Simulation summary

1. amorphous indium zinc oxide with an atomic In:Zn ratio of 5:1, metal with a share of the trapped electrons at an O vacancy (charge 0): HSE06 ΔSCF on r2SCAN geometries (remark: not checked against measurements; a learned potential made the glass; most sites may ionize in a larger cell; some sites aren't minima in HSE06; some sites include a lasting rearrangement of the glass) In 3d ⟨ΔE$_b$⟩ over the 7 sites with bonds to 5 O (zero at the mean In binding energy of the film without defects) -0.38 eV